When the reaction Si-O + HCl → Si-Cl + H-O of one molecule with one Si-O bond in densified form of amorphous SiO₂ (at one typical 1.62 Å bond of the attacked SiO4 unit, leaving O shared by 2 Si with a bond angle of 137°, transition-state values) is calculated with r2SCAN+rVV10 (remark: the glass is a bond-switching model; the highest of 2 saddles), the r(Si_attacked–O_leaving) is 1.98 angstrom, the distance of the molecule's chlorine atom from the attacked silicon atom is 2.13 angstrom, the Cl(molecule)–H(transferred) distance is 2.03 angstrom and the distance d(O–H) between the leaving and transferred atoms is 0.99 angstrom. When W on Hf's site next to a vacancy of O in monoclinic HfO2 (P21/c) (on the O site with 3 Hf neighbours at a mean 2.08 Å, net spin 2 μB at charge -2 and 1 μB at charge -3) is calculated with HISS (remark: the spin is unsure; the host also self-traps holes; such values missed their lab check), the emission linewidth at 0 K for hole capture by the -3 charge state is 0.47 eV.